Computed values

Compound; Space group; Case; measured; Method; Result
Ag4AlMg3; R-3m, rhombohedral; cadmium at the aluminum position, 1 in 4; -; r2SCAN+rVV10; D(E) averaged from about 0.4 eV below to about 0.4 eV above EF 0.256 states/eV per atom
Ta2O5; Cmmm; -; Ta2O5 (phase not stated): band gap 4.0 eV (n-type); DSH; "computed largest gap near EF 4.299 eV; computed highest occupied to lowest unoccupied eigenvalue gap 4.299 eV"
GeSi; Cmc21, orthorhombic; -; Si0.5Ge0.5 (alloy, amorphous): optical gap 1.43 eV (film, hydrogenated a-Si,Ge:H, about 50 at.% Ge, magnetron sputtered, Tauc plot); hybrid DFT (HSE06); "computed largest gap near EF 0.833 eV; computed highest occupied to lowest unoccupied eigenvalue gap 0.833 eV"
BaPtGa3; I4mm; neutral Pt vacancy, 25-atom cell; -; optB88-vdW; D(E) averaged from about 0.4 eV below to about 0.4 eV above EF 0.479 states/eV per atom